At the DFT (r2SCAN) level, an O atom (bonded to 2 In and 1 Ga; 3.77 Å from the defect) at interstitial H (charge -1; as a hydroxyl; nearest metals Ga at 2.5 Å, In at 2.5 Å, In at 2.9 Å, In at 2.9 Å and Ga at 2.9 Å) in amorphous In-Ga oxide (In:Ga = 2:1) (remark: not checked against measurements; a learned potential made the glass; metals trap two of the electrons, and in HSE06 such forms are almost never as stable as charge +1; includes a lasting rearrangement of the glass; without the cell's charged background, about 0.2 eV higher per unit of positive charge; with the core hole its sign may differ) shows an initial-state O 1s core-level binding energy shift relative to the O average in the defect-free film of 0.21 eV and an initial-state O 1s core-level binding energy shift relative to the same atom in the defect-free structure of 0.20 eV.
According to DFT (r2SCAN), an O atom (bonded to 3 In and 1 Zn; 3.85 Å from the defect) at an O vacancy holding one H (charge -1; as H on metal; the missing O was bonded to 4 In; nearest metals In at 1.9 Å, In at 2.1 Å, In at 2.4 Å, In at 2.9 Å and Ga at 3.5 Å) in amorphous 3:2:1 indium-gallium-zinc oxide (remark: not checked against measurements; a learned potential made the glass; it may ionize in a larger cell; metals trap two of the electrons, and in HSE06 such forms are almost never as stable as charge +1; without the cell's charged background, about 0.2 eV higher per unit of positive charge; with the core hole its sign may differ) has an initial-state O 1s core-level binding energy shift relative to the O average in the defect-free film of -0.39 eV and an initial-state O 1s core-level binding energy shift relative to the same atom in the defect-free structure of -0.15 eV.